Simulation summary

## alpha-aluminum oxide, Si at the Al position next to Zn at the Al position (SiAl–ZnAl), charge state +1, total spin 1/2, approximate point group C1
PBEsol on HSE06 geometries results
net spin magnetization summed over all Al sites: 0.00 electrons
net spin magnetization summed over all O sites: 0.86 electrons
net spin magnetization summed over all Si sites: 0.00 electrons
net spin magnetization summed over all Zn sites: 0.14 electrons

## wurtzite AlN (P63mc), Sc on Al's site next to a vacancy of Al, charge 0, spin 3/2, about Cs symmetry
PBEsol on HSE06 geometries results
net spin magnetization summed over all Al sites: 0.07 electrons
net spin magnetization summed over all N sites: 2.93 electrons
net spin magnetization summed over all Sc sites: 0.01 electrons